When an extra O atom in amorphous Ti38B25N37 (mean over cells, no tunneling) is calculated with RPBE + harmonic transition-state theory on rescaled r2SCAN geometries and vibrations (remark: not checked against measurements; a cell of the glass isn't fully settled; the settled glass's own saddles weren't calculated, which makes the barrier unsure; mostly host atoms move at a saddle, so the prefactor is poor; a most stable site has a host atom moved to another place, and a lower one may have been missed; a site's energy may be too low, if the glass itself settled; for H in metallic glasses such barriers are mostly above the measured ones; a learned potential made the glass; may be off by several orders of magnitude), the decadic logarithm of the 25 °C diffusion constant in m²/s is -59.6, the decadic logarithm of the 100 °C diffusion constant in m²/s is -49.0 and the decadic logarithm of the 400 °C diffusion constant in m²/s is -30.2.
When an added oxygen atom in amorphous Hf41Si11N48 (mean over cells, no tunneling) is calculated with r2SCAN + harmonic transition-state theory (remark: not checked against measurements; an unconverged hop may be higher; the glass itself settled at a saddle, which makes this unsure; a most stable site has a host atom moved to another place, and a lower one may have been missed; for H in metallic glasses such barriers are mostly above the measured ones; a learned potential made the glass; may be off by several orders of magnitude), the decadic logarithm of the 25 °C diffusion constant in m²/s is -54.9, the decadic logarithm of the 100 °C diffusion constant in m²/s is -45.1 and the decadic logarithm of the 400 °C diffusion constant in m²/s is -27.9.
When O migration by the interstitial mechanism in VSi2 in P6222 (in the slowest direction, along [001]) is calculated with r2SCAN + harmonic transition-state theory (remark: not checked against measurements; a lower path may have been missed), the common logarithm of the diffusion constant in m² s⁻¹ at 100 °C is -16.7, the common logarithm of the diffusion constant in m² s⁻¹ at 400 °C is -12.2, the common logarithm of the diffusion constant in m² s⁻¹ at 800 °C is -10.1, the apparent activation energy of the diffusion coefficient at 400 °C is 0.75 eV and the common logarithm of the diffusion frequency factor D₀ in m²/s at 400 °C is -6.6.
When Cl(i) migration in titanium aluminum carbide (Ti2AlC) in P63/mmc, hexagonal (in the slowest direction, along [001]) is calculated with PBEsol + harmonic transition-state theory on rescaled r2SCAN geometries and vibrations (remark: not checked against measurements; one saddle of the network is mostly a move of host atoms, with an assumed prefactor; a lower path may have been missed; most of the impurity would be trapped at vacancies, so a measured diffusivity would be lower), the common logarithm of the diffusion constant in m² s⁻¹ at 100 °C is -69.4, the common logarithm of the diffusion constant in m² s⁻¹ at 400 °C is -41.0, the common logarithm of the diffusion constant in m² s⁻¹ at 800 °C is -27.9, the apparent activation energy of the diffusion coefficient at 400 °C is 4.70 eV and the common logarithm of the diffusion frequency factor D₀ in m²/s at 400 °C is -5.8.
When O(i) migration in vanadium aluminum carbide (V2AlC) in P63/mmc, hexagonal (in the fastest direction, within the (001) plane) is calculated with RPBE + harmonic transition-state theory on rescaled r2SCAN geometries and vibrations (remark: not checked against measurements; one saddle of the network is mostly a move of host atoms, with an assumed prefactor), the common logarithm of the diffusion constant in m² s⁻¹ at 100 °C is -30.7, the common logarithm of the diffusion constant in m² s⁻¹ at 400 °C is -19.7, the common logarithm of the diffusion constant in m² s⁻¹ at 800 °C is -14.6, the apparent activation energy of the diffusion coefficient at 400 °C is 1.84 eV and the common logarithm of the diffusion frequency factor D₀ in m²/s at 400 °C is -6.0.
When I(i) migration in tantalum nitride (TaN) in P-6m2, hexagonal (at rest I takes a site of N and pushes that atom out, in the fastest direction, within the (001) plane) is calculated with RPBE + harmonic transition-state theory on rescaled r2SCAN geometries and vibrations (remark: not checked against measurements; the small cell strains the interstitial, raising its energy; the small cell strains the saddle, raising its energy; one saddle of the network is mostly a move of host atoms, with an assumed prefactor; a lower path may have been missed; most of the impurity would be trapped at vacancies, so a measured diffusivity would be lower), the common logarithm of the diffusion constant in m² s⁻¹ at 100 °C is -77.1, the common logarithm of the diffusion constant in m² s⁻¹ at 400 °C is -45.7, the common logarithm of the diffusion constant in m² s⁻¹ at 800 °C is -31.2, the apparent activation energy of the diffusion coefficient at 400 °C is 5.20 eV and the common logarithm of the diffusion frequency factor D₀ in m²/s at 400 °C is -6.8.
We ran r2SCAN + harmonic transition-state theory on I(i) migration in hafnium nitride (HfN) in Fm-3m, cubic (at rest I takes a site of N and pushes that atom out) (remark: not checked against measurements; the lowest interstitial has a host atom off its site, which may take a high barrier to reach; the small cell strains the interstitial, raising its energy; the small cell strains the saddle, raising its energy; a lower path may have been missed; most of the impurity would be trapped at vacancies, so a measured diffusivity would be lower; reaching this path from the most stable site may cost more) and found that its common logarithm of the diffusion constant in m² s⁻¹ at 100 °C is -55.0, its common logarithm of the diffusion constant in m² s⁻¹ at 400 °C is -33.6, its common logarithm of the diffusion constant in m² s⁻¹ at 800 °C is -23.7, its apparent activation energy of the diffusion coefficient at 400 °C is 3.55 eV and its common logarithm of the diffusion frequency factor D₀ in m²/s at 400 °C is -7.1.
We ran r2SCAN + harmonic transition-state theory on N(i) migration in titanium silicide (TiSi2) in Cmcm, orthorhombic (in the fastest direction, along [001]) (remark: not checked against measurements; an unconverged hop may be higher) and found that its common logarithm of the diffusion constant in m² s⁻¹ at 100 °C is -20.8, its common logarithm of the diffusion constant in m² s⁻¹ at 400 °C is -14.1, its common logarithm of the diffusion constant in m² s⁻¹ at 800 °C is -11.0, its apparent activation energy of the diffusion coefficient at 400 °C is 1.11 eV and its common logarithm of the diffusion frequency factor D₀ in m²/s at 400 °C is -5.8.
When C migration by the interstitial mechanism in NiSi2 in Fm-3m is calculated with r2SCAN+rVV10 + harmonic transition-state theory on rescaled r2SCAN geometries and vibrations (remark: not checked against measurements; most of the impurity would be trapped at vacancies, so a measured diffusivity would be lower), the common logarithm of the diffusion constant in m² s⁻¹ at 100 °C is -13.8, the common logarithm of the diffusion constant in m² s⁻¹ at 400 °C is -10.7, the common logarithm of the diffusion constant in m² s⁻¹ at 800 °C is -9.2, the apparent activation energy of the diffusion coefficient at 400 °C is 0.53 eV and the common logarithm of the diffusion frequency factor D₀ in m²/s at 400 °C is -6.7.
We ran r2SCAN+rVV10 + harmonic transition-state theory on rescaled r2SCAN geometries and vibrations on N(i) migration in molybdenum silicide (Mo3Si) in Pm-3n, cubic (remark: not checked against measurements) and found that its common logarithm of the diffusion constant in m² s⁻¹ at 100 °C is -16.9, its common logarithm of the diffusion constant in m² s⁻¹ at 400 °C is -12.4, its common logarithm of the diffusion constant in m² s⁻¹ at 800 °C is -10.3, its apparent activation energy of the diffusion coefficient at 400 °C is 0.75 eV and its common logarithm of the diffusion frequency factor D₀ in m²/s at 400 °C is -6.8.
We ran PBEsol + harmonic transition-state theory on rescaled r2SCAN geometries and vibrations on an added helium atom in amorphous TaN (mean over cells, no tunneling) (remark: not checked against measurements; one hop may have a higher saddle; an unconverged hop may be higher; the chain of hops may not join up in DFT; mostly host atoms move at a saddle, so the prefactor is poor; for H in metallic glasses such barriers are mostly above the measured ones; a learned potential made the glass; may be off by several orders of magnitude) and found that its decadic logarithm of the 25 °C diffusion constant in m²/s is -57.9, its decadic logarithm of the 100 °C diffusion constant in m²/s is -47.6 and its decadic logarithm of the 400 °C diffusion constant in m²/s is -29.4.
When Ar(i) migration in Ta in Im-3m, cubic is calculated with r2SCAN + harmonic transition-state theory (remark: not checked against measurements; most of the impurity would be trapped at vacancies, so a measured diffusivity would be lower), the common logarithm of the diffusion constant in m² s⁻¹ at 100 °C is -15.7, the common logarithm of the diffusion constant in m² s⁻¹ at 400 °C is -11.8, the common logarithm of the diffusion constant in m² s⁻¹ at 800 °C is -10.1, the apparent activation energy of the diffusion coefficient at 400 °C is 0.64 eV and the common logarithm of the diffusion frequency factor D₀ in m²/s at 400 °C is -7.0.
When C migration by the interstitial mechanism in Ta4N3 in I4/mmm (on the way C takes a site of N and pushes that atom out, in the slowest direction, along [001]) is calculated with r2SCAN + harmonic transition-state theory (remark: not checked against measurements; a lower path may have been missed), the common logarithm of the diffusion constant in m² s⁻¹ at 100 °C is -66.8, the common logarithm of the diffusion constant in m² s⁻¹ at 400 °C is -39.1, the common logarithm of the diffusion constant in m² s⁻¹ at 800 °C is -26.2, the apparent activation energy of the diffusion coefficient at 400 °C is 4.61 eV and the common logarithm of the diffusion frequency factor D₀ in m²/s at 400 °C is -4.6.
When C(i) migration in Ru2Al3 intermetallic in I4/mmm, tetragonal (in the fastest direction, along [001]) is calculated with PBEsol + harmonic transition-state theory on rescaled r2SCAN geometries and vibrations (remark: not checked against measurements), the common logarithm of the diffusion constant in m² s⁻¹ at 100 °C is -31.2, the common logarithm of the diffusion constant in m² s⁻¹ at 400 °C is -19.7, the common logarithm of the diffusion constant in m² s⁻¹ at 800 °C is -14.4, the apparent activation energy of the diffusion coefficient at 400 °C is 1.90 eV and the common logarithm of the diffusion frequency factor D₀ in m²/s at 400 °C is -5.5.
We ran r2SCAN+rVV10 + harmonic transition-state theory on rescaled r2SCAN geometries and vibrations on I(i) migration in Ni3Al intermetallic in Pm-3m, cubic (at rest I takes a site of Al and pushes that atom out) (remark: not checked against measurements; run without spin, though r2SCAN would give the crystal moments; the lowest interstitial has a host atom off its site, which may take a high barrier to reach; in the undisturbed crystal it would dissolve less, bind to vacancies much more strongly and perhaps move faster; the small cell strains the interstitial, raising its energy; the small cell strains the saddle, raising its energy; one saddle of the network is mostly a move of host atoms, with an assumed prefactor; most of the impurity would be trapped at vacancies, so a measured diffusivity would be lower; reaching this path from the most stable site may cost more) and found that its common logarithm of the diffusion constant in m² s⁻¹ at 100 °C is -26.1, its common logarithm of the diffusion constant in m² s⁻¹ at 400 °C is -18.2, its common logarithm of the diffusion constant in m² s⁻¹ at 800 °C is -14.6, its apparent activation energy of the diffusion coefficient at 400 °C is 1.31 eV and its common logarithm of the diffusion frequency factor D₀ in m²/s at 400 °C is -8.4.
We ran PBEsol + harmonic transition-state theory on rescaled RPBE geometries and vibrations on P(i) migration in Co in P63/mmc, hexagonal (ferromagnetic, in the slowest direction, along [001]) (remark: not checked against measurements; most of the impurity would be trapped at vacancies, so a measured diffusivity would be lower) and found that its common logarithm of the diffusion constant in m² s⁻¹ at 100 °C is -16.5, its common logarithm of the diffusion constant in m² s⁻¹ at 400 °C is -12.1, its common logarithm of the diffusion constant in m² s⁻¹ at 800 °C is -10.0, its apparent activation energy of the diffusion coefficient at 400 °C is 0.74 eV and its common logarithm of the diffusion frequency factor D₀ in m²/s at 400 °C is -6.5.